compound	space group	functional	result	experiment
chalcopyrite InGaP2	-	HSE06 hybrid DFT	calculated direct band gap 2.04 eV	Ga0.5In0.5P (alloy, F-43m): band gap = 1.9 eV (298 K, direct, random alloy (disordered Ga/In))
FeB-type YPt	Pnma	r2SCAN+rVV10	mass per unit volume 10.82 g/cc; energy above the convex hull of competing phases -93 meV per atom; atomization energy per atom 6.55 eV per atom; density of states at the Fermi energy 0.56 per eV per atom	-